Crystal  Symmetry  Case  Method  Calculated band gap [eV]
spinel zinc gallate  Fd-3m, cubic  under uniaxial strain of -0.5% in the [111] direction  GGA-PBEsol  2.51
SnHf2SiO8  P2/m, monoclinic  using the SnGe2SiO8 cell parameters  HSE06 hybrid DFT  4.88
strontium phosphide  P-3m1, trigonal  -  HSE03  1.03
InAl5As3Sb3  P3m1, trigonal  -  HSE06 hybrid DFT  1.06
SbB3P2As2  P3m1  -  r²SCAN+D3(BJ)-ATM+SOC  0.00
NiSi2  Fm-3m  +2% uniaxial strain along [110]  GGA-PBEsol  0.00
AuAlS2  R-3m  -  GGA-PBEsol  1.44
Mg2Si2P3Sb  C2, monoclinic  -  DD-r²SCANH  1.79
C2ClNO  P-1, triclinic  under an applied pressure of 3 GPa  rVV10  2.71
Pt-Ni compound PtNi5  P-6m2, hexagonal  biaxial ε∥ = -0.75%, (0001) plane  HSE06 hybrid DFT  0.00
LaZrCu2Sb2 (lanthanum zirconium copper antimonide)  P-3m1, trigonal  -  AM05  0.00
WMoS3Se  Cm, monoclinic  -  rVV10  0.88
D022 VPt3  -  biaxial ε∥ = +3%, (100) plane  LDA+SOC  0.00
CaPd3Ge (calcium palladium germanide)  P4mm, tetragonal  -  r2SCAN meta-GGA  0.00
Ru-Co-Al compound RuCo3Al4  P4/mmm, tetragonal  -  vdW-DF-cx  0.00
CdHgSeS  Cc  -  HISS  1.31